DFT results

compound & symmetry & system & method & formation energy from the elements [eV/atom] \\
\hline
ordered SrHf$_{0.5}$Zr$_{0.5}$O$_3$ & I4/m & - & HSE06 & -3.4 \\
Li$_2$MgF$_4$ & P4$_1$22 & - & r2SCAN+rVV10 & -3.5 \\
Li$_2$FeF$_6$ & P4$_2$/mnm & - & r2SCAN+U & -2.6 \\
MgMnCrO$_4$ & C2/c & - & r2SCAN+U & -2.5 \\
CoNi$_3$Si$_2$ & P$\bar{3}$m1 & - & r2SCAN & -0.4 \\
LaMo$_4$O$_{12}$ & Im$\bar{3}$m & no spin & r2SCAN & -2.4 \\
GdPd$_2$Ga$_3$ & P6/mmm & - & r2SCAN & -0.8 \\
Be$_5$Al$_3$B$_4$ & I$\bar{4}$2m & - & PBE & 0.0 \\
Sc2Ni2Ga & Immm & - & r2SCAN & -0.6 \\
RbTaB2O6 & Pmn21 & - & r2SCAN & -2.8 \\
MgBeGe & P4/nmm & - & r2SCAN & -0.1 \\
MgZrNb2S6 & Cm & - & r2SCAN & -1.5 \\
CuScS$_2$ & P3m1 & - & r2SCAN & -1.5 \\
ZrTi4CoSb2 & I4/mcm & - & r2SCAN & -0.4 \\
Ce6Ni6P17 & I-43m & - & r2SCAN & -1.0 \\
CrNiSi & Pnma & - & r2SCAN & -0.4 \\